Calculated properties

r2SCAN on r2SCAN+rVV10 geometries gives an F atom (bonded to C; one of 3 alike) of intact adsorbed hexafluorobutadiene on bare W(110) (coverage 0.88 per nm²) (remark: at best metastable, as a reacted form is lower) a Bader charge of F (ground state) of -0.66 e, a Bader charge of F (with the core hole, counting its charge) of 0.02 e, an adsorbate's gain of Bader electrons with the core hole (which overstates the charge transfer) of 0.68 and a range of the initial-state F 1s shifts over the like atoms (highest less lowest) of 0.21 eV. binary-encounter-Bethe (BEB) theory on G0W0 levels//ωB97X-D3(BJ) gives gaseous GeMe2Et (name: ethyldimethylgermanium) (remark: this method missed its lab check) a peak total electron-impact ionization cross section of 16.9 Å². HSE06 predicts that a near-interface C_Si defect in SiO₂/4H-SiC(11̄00) (a-SiO₂ side, 0.3 Å from interface 1, local coordination 1 C + 3 O) (remark: one site in one model; a metastable level; includes a wider rearrangement of the stack; involves a charge that breaks a bond of the interface's own; this method missed its lab check; includes rebonding) has a mass-weighted displacement ΔQ between the charge states (-1/-2) of 13.7 amu^½ Å. rev-vdW-DF2 predicts that Al(CH3)2 adsorbed on Al/Rh-terminated RhAl(110) precovered with 3.0 PF3 per nm² (1.01 nm² cell) has a net Bader charge on the adsorbate of 0.90 e, a work function change on adsorption of -0.42 eV and a highest harmonic wavenumber of the adsorbate of 3043 cm-1. HISS predicts that a substitutional Os impurity at the Ti site in tetragonal strontium titanate (total spin moment of 2 μB in the +2 charge state and 3 μB in the +1 charge state) (remark: depends on the cell's size; may include a distortion of the host itself; such values missed their lab check) has an emission width at 0 K (electron capture at charge +2) of 0.60 eV. r2SCAN ΔSCF on r2SCAN+rVV10 geometries gives a Cl atom (bonded to Si) of intact adsorbed SiCl2 on clean (111) surface of iridium (0.98 nm⁻² coverage) (remark: its lab check passed, but had no case like this; at best metastable, as a reacted form is lower) a core-level Cl 2p3/2 binding energy (from the Fermi level, calibrated to one measured line) of 198.88 eV. RPBE on r2SCAN geometries predicts that the recoil ejection of Ge from the surface of clean (100) surface of Si₀.₅Ge₀.₅ with a p(2×2) arrangement of buckled dimers (surface-normal outward recoil, Ge with 3 Ge-Ge / 1 Ge-Si bonds to the surface, 1.50 Å below the topmost atom, lateral cell 1.22 nm², 0 K) (remark: not checked against measurements) has a frozen-atom removal energy (to take neutral Ge far away with every atom frozen) of 5.71 eV. r2SCAN ΔSCF on r2SCAN+rVV10 geometries predicts that a Ga atom (in C4H10Ga; bonded to 2 C, and to 2 O of the surface) of the adsorbed product of the step GaEt3 → GaEt2* + Et* on pristine monoclinic HfO₂(1̄11) (0.76 nm⁻² coverage) (remark: its lab check passed, but had no case like this; its calibration, in a metal, may not carry over; the product may have lower forms) has a core-level Ga 2p3/2 binding energy (from the vacuum level of the adsorbate-free surface, calibrated to one measured line) of 1122.02 eV. transition-state theory on r2SCAN+rVV10 gives the reaction O-H* + SiMe2(OMe)2 → O-SiMe2(OMe)* + MeOH (first ligand exchange) on (101) face of α-cristobalite (SiO₂) bearing 4.9 single silanols (≡Si–OH) per square nanometre (simulation box cross-sectional area: 1.63 nm2) (remark: this method missed its lab check on barriers; a higher saddle may lie on the way) a log10 of the rate constant of crossing the barrier in s⁻¹ (from the adsorbed state, 100 °C) of -2.0, a log10 of the rate constant of crossing the barrier in s⁻¹ (from the adsorbed state, 200 °C) of 1.0, a log10 of the rate constant of crossing the barrier in s⁻¹ (from the adsorbed state, 300 °C) of 2.9 and a log10 of the rate constant of crossing the barrier in s⁻¹ (from the adsorbed state, 400 °C) of 4.3. r2SCAN ΔSCF on HSE06 geometries gives a Si atom (bonded to 3 Si at 2.41 to 2.52 Å; 1.8 Å from the defect's centre; 8.4 Å into the Si from the interface) at a Si vacancy (charge -1; spin moment 1 μB; 7.6 Å into the Si from the interface) in a stack of SiO2 on Si(001) under 1.5% biaxial tension (remark: atoms' shifts narrowly missed their lab check; one small model of the interface; the mean of any spin-split line; the frozen core made Si's shifts 12% too large in test molecules) a core-level Si 2p binding-energy shift (relative to the mean line inside the Si without the defect) of 0.04 eV. rev-vdW-DF2 gives the SiH₃SiH₂SiH₂–H bond-breaking step Si₃H₈* → SiH₃SiH₂SiH₂* + H* on Si-terminated Mo₃Si(110) with 3.0 CO nm⁻² preadsorbed (slab area 1.35 × 10⁻¹⁴ cm² per cell) (remark: this method missed its lab check on clean surfaces' barriers; it may split as it lands) an activation barrier from the adsorbed reactant of 0.23 eV. PBEsol ΔSCF on r2SCAN+rVV10 geometries predicts that a C atom (in C4FeO4; bonded to O and Fe; one of 4 alike) of the adsorbed product of the step Fe(CO)5 → Fe(CO)4* + CO on β-Si₃N₄ (0001) facet functionalized with NH₂ at 6.0/nm² and NH at 6.0/nm² (0.67 nm⁻² coverage) (remark: not checked against measurements; the product may have lower forms; less sure, as electrons probably drifted into a level that the hole pulls down) has a core-level C 1s binding-energy shift (relative to C bonded to O and Fe in gaseous Fe(CO)5, a mean over 5 such atoms) of -3.22 eV.